At the rVV10 level, tin(IV) sulfide (No. 166) shows a lattice constant a of 3.741 Å, a lattice constant c of 52.63 Å, a density of 4.284 g/cm³ and a mean distance to the nearest neighbour of 2.624 Å. Experimentally, it has a = 3.64, c = 53 Å (rhombohedral R-3m). Experimentally, SnS2 (P-3m1) has a density of 4.5 g/cm³ (288 to 298 K).

At the GGA-PBEsol level, tin sesquioxide (No. 14) shows a static dielectric constant of 21.

According to r²SCAN+D3(BJ), Sc4SSeTe4 (Pm) has a mean distance from the Sc site to its 6 nearest neighbours of 2.860 Å.

According to PET-MAD-S 1.6+D3(BJ) (machine-learned potential), CsRb2YI6 (R3) has a formation energy of -1.9 eV/atom.